First-principles data

| Compound | Space group | Case | Theory | Remark | Result |
|---|---|---|---|---|---|
| trigonal NaSrNiF6 | P-31c, No. 163 | - | DFT (r2SCAN) | - | maximum spin magnetic moment on a single atom 1.000 μ_B |
| monoclinic Hf2Ti2Si3Ge | Pm, No. 6 | - | DFT-PBE | - | electronic density of states near the Fermi level (within about 0.2 eV) 0.283 states/eV per atom |
| orthorhombic AlB5P6 | Amm2, No. 38 | - | rev-vdW-DF2 | - | E_f 0.1 eV atom⁻¹ |
| PtSSe | - | 2D sheet, +0.8% biaxial strain in its plane | GFN1-xTB (tight binding) | without LO-TO splitting | maximum zone-center phonon frequency (no LO-TO splitting) 295 cm^-1 |